{"compound": "wurtzite ZnO", "space_group": "P63mc", "system": "S on O's site next to a vacancy of Zn, charge -1, spin 1/2, about Cs symmetry, nucleus: Zn with 3 O at 1.94 to 1.96 Å and 1 S at 2.31 Å, 2.31 Å from the atom with the most spin", "method": "PBEsol on HSE06 geometries", "remark": "this charge is never the stable one", "C_Q(⁶⁷Zn) [MHz]": 11.7, "Voronoi spin population of the atom [electrons]": 0.021}